Simulation summary

Zr6CI12 (R-3, no. 148) / r²SCAN+rVV10 / hole mass (in the ab plane) 18 m_e / hole mass (along c) 0.61 m_e
Pa2MnCuO8 (P1, no. 1) / r²SCAN / hole mass (at 26° from the normal to the bc plane) 2.7 m_e / hole mass (at 23° from the normal to the ac plane) 4.0 m_e / hole mass (at 7° from [11−1]) 19 m_e
PbZnS2O8 (R-3, no. 148) / r²SCAN / hole mass (in the ab plane) 4.3 m_e / hole mass (along c) 14 m_e
ordered Na0.5Li0.5Al2SiO6H (C2, no. 5) / r²SCAN / hole mass (along b) 22 m_e / hole mass (at 24° from a) 33 m_e / hole mass (at 14° from [101]) 47 m_e
Co2SeO3F2 (Pnma, no. 62) / r²SCAN+U / hole mass (along c) 11 m_e / hole mass (along b) 26 m_e / hole mass (along a) 32 m_e
C12H18O5 (P-1, no. 2) / r²SCAN+rVV10 / hole mass (at 11° from [110]) 5.4 m_e / hole mass (at 8° from [1−10]) 27 m_e
LiSrLa3FeO8 (Amm2) / r²SCAN+U / hole mass (along c) 3.1 m_e / hole mass (along b) 5.6 m_e / hole mass (along a) 11 m_e
CsGdHgS3 (Cmcm) / r²SCAN+rVV10 / hole mass (along a) 0.72 m_e / hole mass (along c) 2.0 m_e / hole mass (along b) 3.5 m_e